formula, space group, functional, colour CIELAB (L*), colour CIELAB (a*), colour CIELAB (b*), colour CIELAB (C*)
Sn4Ga2In5, No. 12, DFT-r2SCAN, 94, 0.00, 0.00, 0.00